Calculated properties

formula  symmetry  case  method  remark  result  measured
In₂TeSe  R3m, #160  isolated sheet, 2 ML  r²SCAN+D3(BJ)  doubtful  E_vac − E_CBM 4.7 eV  -
GeSiO4  P21  (001) surface, 7.0 Å film  DFT (PBE)  -  E_vac − E_CBM 5.0 eV  -
AlB5O  C2/m  -  MACE-MPA-0 (machine-learned potential)  -  V/N 9 Å³ per atom  -
TiPdZn₂  P4/mmm, #123  (110) surface, 6.4 Å thin film  DFT (PBEsol)  -  work function Φ 4.5 eV  -
InGaTe₂  R3̄m, #166  (112̄0) surface, 4.2 Å thin film  BLYP  -  ionisation energy 4.9 eV  -
Al5PAs4  Imm2  (100) surface, 6.0 Å film  DFT (PBE)  -  E_vac − E_CBM 5.0 eV  -
4H-Cu  P63/mmc  (0001) surface, 6.2 Å film  DFT (PBEsol)  doubtful  density of electronic states g(E) within roughly 0.2 eV on either side of the Fermi level 0.352 states/eV per atom  -
NdNi₂Si₂  I4/mmm, #139  -  DFT (PBEsol)  -  density of electronic states g(E) within roughly 0.2 eV on either side of the Fermi level 2.104 states/eV per atom; spin polarisation of the electronic states near the Fermi level 60.36 %; max. atomic spin moment ms 2.927 μ_B  -
V3Bi2  R-3m  -  PET-MAD-S 1.6 (machine-learned potential)  -  Γ-point frequency of the computational cell's topmost phonon branch 245.0 1/cm  -
3C-SiC  F-43m  (110) surface, 10.8 Å film, hydrogen-capped  HSE06@PBE  -  calculated direct band gap 2.839 eV  bulk SiC (3C, F-43m): smallest direct gap 5.8 eV (X5v-X1c critical point transition, assigned with band calculation, reflectivity)
ScAuGe  P6₃mc, #186  (112̄0) surface, 8.7 Å thin film  WC  -  E_vac − E_CBM 4.0 eV  -
Zn₂SSe  R3m, #160  (112̄0) surface, 5.8 Å thin film  RPBE  -  E_vac − E_CBM 3.3 eV  -